Compound  Method  Remark  Result
Si46N34C20 glass (ρ = 2.993 g/cm³)  r²SCAN+rVV10  a learned potential made the glass  phonon heat capacity Cv(500 K) in the harmonic approximation 0.977 kJ/(kg K); phonon heat capacity Cv(600 K) in the harmonic approximation 1.04 kJ/(kg K)
amorphous Ti65Bi20Pb15 oxide  r²SCAN+rVV10  a learned potential made the glass  phonon heat capacity Cv(100 K) in the harmonic approximation 0.176 kJ/(kg K); phonon heat capacity Cv(150 K) in the harmonic approximation 0.257 kJ/(kg K); phonon heat capacity Cv(200 K) in the harmonic approximation 0.319 kJ/(kg K); phonon heat capacity Cv(250 K) in the harmonic approximation 0.365 kJ/(kg K); phonon heat capacity Cv(300 K) in the harmonic approximation 0.399 kJ/(kg K); phonon heat capacity Cv(400 K) in the harmonic approximation 0.442 kJ/(kg K)
Si0.69Al0.31O0.92N0.61 glass  r²SCAN+rVV10  a learned potential made the glass  phonon heat capacity Cv(500 K) in the harmonic approximation 0.977 kJ/(kg K); phonon heat capacity Cv(600 K) in the harmonic approximation 1.04 kJ/(kg K)
Ge45Sb25Te30 glass (at.%)  r²SCAN+rVV10  a learned potential made the glass  phonon heat capacity Cv(500 K) in the harmonic approximation 0.243 kJ/(kg K); phonon heat capacity Cv(600 K) in the harmonic approximation 0.244 kJ/(kg K)
amorphous Al65La35 oxide  r²SCAN+rVV10  a learned potential made the glass  phonon heat capacity Cv(100 K) in the harmonic approximation 0.192 kJ/(kg K); phonon heat capacity Cv(150 K) in the harmonic approximation 0.293 kJ/(kg K); phonon heat capacity Cv(200 K) in the harmonic approximation 0.377 kJ/(kg K); phonon heat capacity Cv(250 K) in the harmonic approximation 0.442 kJ/(kg K); phonon heat capacity Cv(300 K) in the harmonic approximation 0.492 kJ/(kg K); phonon heat capacity Cv(400 K) in the harmonic approximation 0.560 kJ/(kg K)
Ge19Se49S32 glass (at.%)  r²SCAN+rVV10  a learned potential made the glass  phonon heat capacity Cv(100 K) in the harmonic approximation 0.243 kJ/(kg K); phonon heat capacity Cv(150 K) in the harmonic approximation 0.300 kJ/(kg K); phonon heat capacity Cv(200 K) in the harmonic approximation 0.333 kJ/(kg K); phonon heat capacity Cv(250 K) in the harmonic approximation 0.353 kJ/(kg K); phonon heat capacity Cv(300 K) in the harmonic approximation 0.365 kJ/(kg K); phonon heat capacity Cv(400 K) in the harmonic approximation 0.378 kJ/(kg K)
(ZnO)0.555(SnO2)0.398(Ga2O3)0.047 glass  r²SCAN+rVV10  a learned potential made the glass  phonon heat capacity Cv(100 K) in the harmonic approximation 0.193 kJ/(kg K); phonon heat capacity Cv(150 K) in the harmonic approximation 0.280 kJ/(kg K); phonon heat capacity Cv(200 K) in the harmonic approximation 0.347 kJ/(kg K); phonon heat capacity Cv(250 K) in the harmonic approximation 0.396 kJ/(kg K); phonon heat capacity Cv(300 K) in the harmonic approximation 0.432 kJ/(kg K); phonon heat capacity Cv(400 K) in the harmonic approximation 0.477 kJ/(kg K)
non-crystalline Ni68W5Si27 (at.%)  r2SCAN  a learned potential made the glass; some cells are partly ordered  phonon heat capacity Cv(100 K) in the harmonic approximation 0.218 kJ/(kg K); phonon heat capacity Cv(150 K) in the harmonic approximation 0.302 kJ/(kg K); phonon heat capacity Cv(200 K) in the harmonic approximation 0.349 kJ/(kg K); phonon heat capacity Cv(250 K) in the harmonic approximation 0.377 kJ/(kg K); phonon heat capacity Cv(300 K) in the harmonic approximation 0.394 kJ/(kg K); phonon heat capacity Cv(400 K) in the harmonic approximation 0.413 kJ/(kg K)
amorphous Zr67Sc21Hf12 oxynitride with 49% N  r²SCAN+rVV10  a learned potential made the glass  phonon heat capacity Cv(500 K) in the harmonic approximation 0.490 kJ/(kg K); phonon heat capacity Cv(600 K) in the harmonic approximation 0.507 kJ/(kg K)
amorphous Hf61Ti39 oxide  r²SCAN+rVV10  a learned potential made the glass  phonon heat capacity Cv(100 K) in the harmonic approximation 0.136 kJ/(kg K); phonon heat capacity Cv(150 K) in the harmonic approximation 0.211 kJ/(kg K); phonon heat capacity Cv(200 K) in the harmonic approximation 0.270 kJ/(kg K); phonon heat capacity Cv(250 K) in the harmonic approximation 0.315 kJ/(kg K); phonon heat capacity Cv(300 K) in the harmonic approximation 0.348 kJ/(kg K); phonon heat capacity Cv(400 K) in the harmonic approximation 0.391 kJ/(kg K)
non-crystalline W51Y20Al17Ta12 (at.%)  r2SCAN  a learned potential made the glass; some cells are partly ordered  phonon heat capacity Cv(100 K) in the harmonic approximation 0.123 kJ/(kg K); phonon heat capacity Cv(150 K) in the harmonic approximation 0.149 kJ/(kg K); phonon heat capacity Cv(200 K) in the harmonic approximation 0.161 kJ/(kg K); phonon heat capacity Cv(250 K) in the harmonic approximation 0.167 kJ/(kg K); phonon heat capacity Cv(300 K) in the harmonic approximation 0.171 kJ/(kg K); phonon heat capacity Cv(400 K) in the harmonic approximation 0.175 kJ/(kg K)
Ge7Sb23Te24Se46 glass (at.%)  r²SCAN+rVV10  a learned potential made the glass  phonon heat capacity Cv(100 K) in the harmonic approximation 0.193 kJ/(kg K); phonon heat capacity Cv(150 K) in the harmonic approximation 0.219 kJ/(kg K); phonon heat capacity Cv(200 K) in the harmonic approximation 0.231 kJ/(kg K); phonon heat capacity Cv(250 K) in the harmonic approximation 0.237 kJ/(kg K); phonon heat capacity Cv(300 K) in the harmonic approximation 0.241 kJ/(kg K); phonon heat capacity Cv(400 K) in the harmonic approximation 0.244 kJ/(kg K)
amorphous In37Sn36Zn27 oxide  r²SCAN+rVV10  a learned potential made the glass  phonon heat capacity Cv(500 K) in the harmonic approximation 0.451 kJ/(kg K); phonon heat capacity Cv(600 K) in the harmonic approximation 0.464 kJ/(kg K)
amorphous Si69P17Ca14 oxide  r²SCAN+rVV10  a learned potential made the glass  phonon heat capacity Cv(100 K) in the harmonic approximation 0.276 kJ/(kg K); phonon heat capacity Cv(150 K) in the harmonic approximation 0.424 kJ/(kg K); phonon heat capacity Cv(200 K) in the harmonic approximation 0.546 kJ/(kg K); phonon heat capacity Cv(250 K) in the harmonic approximation 0.646 kJ/(kg K); phonon heat capacity Cv(300 K) in the harmonic approximation 0.730 kJ/(kg K); phonon heat capacity Cv(400 K) in the harmonic approximation 0.858 kJ/(kg K)
amorphous Sn56Si20Mg19Ga5 oxide  r²SCAN+rVV10  a learned potential made the glass  phonon heat capacity Cv(100 K) in the harmonic approximation 0.179 kJ/(kg K); phonon heat capacity Cv(150 K) in the harmonic approximation 0.275 kJ/(kg K); phonon heat capacity Cv(200 K) in the harmonic approximation 0.352 kJ/(kg K); phonon heat capacity Cv(250 K) in the harmonic approximation 0.412 kJ/(kg K); phonon heat capacity Cv(300 K) in the harmonic approximation 0.457 kJ/(kg K); phonon heat capacity Cv(400 K) in the harmonic approximation 0.518 kJ/(kg K)
amorphous Ge42Se30S28  r²SCAN+rVV10  a learned potential made the glass  phonon heat capacity Cv(100 K) in the harmonic approximation 0.243 kJ/(kg K); phonon heat capacity Cv(150 K) in the harmonic approximation 0.303 kJ/(kg K); phonon heat capacity Cv(200 K) in the harmonic approximation 0.336 kJ/(kg K); phonon heat capacity Cv(250 K) in the harmonic approximation 0.354 kJ/(kg K); phonon heat capacity Cv(300 K) in the harmonic approximation 0.365 kJ/(kg K); phonon heat capacity Cv(400 K) in the harmonic approximation 0.377 kJ/(kg K)